First-principles data

When HgO8SSeZn in Pm is calculated with PBE+D3(BJ) (remark: doubtful: it includes the strain energy of another functional's geometry), the energy of mixing from HgZnSe2O8 and HgZnS2O8 in the Pm structure is -5.506 meV/atom.